Simulation summary

compound & case & method & remark & lowest of the three S normal-mode frequencies in a rigid host [cm^-1] & intermediate frequency among the three frozen-host vibrational modes of the sulfur atom [cm^-1] & S vib. freq. (fixed host, max. of 3 modes) [cm^-1] \\
\hline
subsurface interstitial S under the Ru(10-11) surface & 1.5 S atoms/nm², most stable site 2.15 to 4.3 Å deep & rev-vdW-DF2 & a host atom moved far off its site & 269 & 293 & 451 \\